hexagonal H3Lu | DFT (PBEsol) | E_f: -0.66 eV atom⁻¹
ordered CdS0.2Se0.6Te0.2 (R3m) | r2SCAN+SOC (remark: doubtful: it includes the strain energy of another functional's geometry) | E_f: -0.71 eV atom⁻¹
AgAl3CuSc (P6_3/mmc) | PET-OMAD-S (machine-learned potential) | E_f: -0.28 eV atom⁻¹
Ca2Ge4Pt3Zr (P-4m2) | MS-B86bl | E_f: -0.82 eV atom⁻¹